Simulation summary

Na3TaS4 (I-43m) was studied in PBE, where its crystal density equals 3.34 g/cm^3 and its energy of cohesion equals 4.08 eV per atom. Within r2SCAN+rVV10, Ba₂LaN₂ (No. 194) is found to have a crystal density of 5.40 g/cm^3, a decomposition energy (negative if stable) of 15 meV/atom, an energy of cohesion of 4.64 eV per atom and an electronic DOS g(E_F) of 0.40 per eV per atom. Within r2SCAN+rVV10, U₂Cu₂As₃O (No. 129) is found to have a crystal density of 10.16 g/cm^3, a decomposition energy (negative if stable) of -18 meV/atom, an energy of cohesion of 5.28 eV per atom and an electronic DOS g(E_F) of 0.48 per eV per atom. NaMnF₄ (No. 15) was studied in r2SCAN+U+rVV10, where its crystal density equals 3.54 g/cm^3 and its decomposition energy (negative if stable) equals 28 meV/atom. GdMnFe (No. 74) was studied in r2SCAN, where its crystal density equals 7.95 g/cm^3, its energy of cohesion equals 3.92 eV per atom and its electronic DOS g(E_F) equals 1.00 per eV per atom. CsAuO₂ (No. 62) was studied in PBE, where its crystal density equals 5.67 g/cm^3, its decomposition energy (negative if stable) equals 13 meV/atom and its energy of cohesion equals 3.31 eV per atom. Experimentally, GeF2 (P212121) has a cohesive energy of 4.19 eV per atom (heats of formation). Experimentally, GeF2 (orthorhombic, P212121) has a density of 3.64 g/cm³ (298 K). Within r2SCAN+rVV10, germanium difluoride (GeF₂) (No. 152) is found to have a crystal density of 3.95 g/cm^3, a decomposition energy (negative if stable) of 22 meV/atom and an energy of cohesion of 4.15 eV per atom. Measurements on TiOF (rutile, P42/mnm) find a density of 4.22 g/cm³ (X-ray density, X-ray cell). TiOF (Pmn21) was studied in r2SCAN, where its crystal density equals 3.96 g/cm^3, its decomposition energy (negative if stable) equals 34 meV/atom and its energy of cohesion equals 6.15 eV per atom. sodium hexafluorobismuthate (NaBiF₆) (No. 148) was studied in r2SCAN, where its crystal density equals 4.59 g/cm^3 and its energy of cohesion equals 3.42 eV per atom. Within r2SCAN, WReC (No. 194) (no spin) is found to have a crystal density of 17.75 g/cm^3, an energy of cohesion of 7.67 eV per atom and an electronic DOS g(E_F) of 0.52 per eV per atom. Within r2SCAN+rVV10, RbNa₂AuSi₄ (No. 140) is found to have a crystal density of 3.28 g/cm^3, a decomposition energy (negative if stable) of 126 meV/atom, an energy of cohesion of 3.30 eV per atom and an electronic DOS g(E_F) of 0.05 per eV per atom. Within r2SCAN+rVV10, Rb2SiCl6 (Fm-3m) is found to have a crystal density of 2.97 g/cm^3, a decomposition energy (negative if stable) of -9 meV/atom and an energy of cohesion of 3.45 eV per atom. Within r2SCAN+rVV10, As₂SeS₂ (No. 5) is found to have a crystal density of 3.92 g/cm^3, a decomposition energy (negative if stable) of 11 meV/atom and an energy of cohesion of 3.15 eV per atom. SnGe₂As₃ (No. 12) was studied in optB86b-vdW, where its crystal density equals 5.43 g/cm^3 and its electronic DOS g(E_F) equals 0.01 per eV per atom. Within r2SCAN, Mn₃O(CN₂)₂ (No. 166) is found to have a crystal density of 3.91 g/cm^3, a decomposition energy (negative if stable) of 25 meV/atom and an energy of cohesion of 5.31 eV per atom. Within r2SCAN, Mn₂Co₂RhSb (No. 164) is found to have a crystal density of 9.24 g/cm^3, an energy of cohesion of 4.24 eV per atom and an electronic DOS g(E_F) of 0.26 per eV per atom. Zr₂TiO₃ (No. 189) was studied in r2SCAN, where its crystal density equals 6.33 g/cm^3, its decomposition energy (negative if stable) equals 48 meV/atom, its energy of cohesion equals 6.93 eV per atom and its electronic DOS g(E_F) equals 0.04 per eV per atom. PdIn₃ (No. 63) was studied in r2SCAN, where its crystal density equals 8.63 g/cm^3, its decomposition energy (negative if stable) equals 47 meV/atom, its energy of cohesion equals 3.16 eV per atom and its electronic DOS g(E_F) equals 0.29 per eV per atom. Within PBE, GdRh3Si2 (Imma) is found to have a crystal density of 8.96 g/cm^3, a decomposition energy (negative if stable) of -36 meV/atom, an energy of cohesion of 6.06 eV per atom and an electronic DOS g(E_F) of 0.16 per eV per atom. Experiment gives Ti3Al (P63/mmc) a density of 4.2 g/cm³. α2-trititanium aluminide was studied in PBE, where its crystal density equals 4.24 g/cm^3, its decomposition energy (negative if stable) equals -48 meV/atom, its energy of cohesion equals 5.10 eV per atom and its electronic DOS g(E_F) equals 0.61 per eV per atom. When Cu2CoSnSe4 (I-42m) is measured, the density is 5.6699 g/cm³ (tetragonal, X-ray density). Cu2CoSnSe4 (I-42m) was studied in r2SCAN, where its crystal density equals 5.69 g/cm^3. Within PBE, ThUN₂ (No. 166) is found to have a crystal density of 13.10 g/cm^3, a decomposition energy (negative if stable) of 20 meV/atom, an energy of cohesion of 7.17 eV per atom and an electronic DOS g(E_F) of 1.15 per eV per atom. Be₅(BF₄)₂F₈ (No. 81) was studied in r2SCAN, where its crystal density equals 1.39 g/cm^3 and its energy of cohesion equals 5.28 eV per atom. Within r2SCAN, NiVO4 (C2/c) is found to have a crystal density of 4.35 g/cm^3 and an energy of cohesion of 5.30 eV per atom.